TASK run on an O vacancy with added N near the interface of Al2O3 on cation-terminated In0.5Ga0.5As(001), 0.1 Å into the In0.5Ga0.5As from interface 1, the upper cation-terminated (001) face of In0.5Ga0.5As against Al2O3 (remark: one site in one model; includes a wider rearrangement of the stack; the same calculation in HSE06 missed its lab check) finished: +1/-1 CTL relative to the In₀.₅Ga₀.₅As VBM = 0.38 eV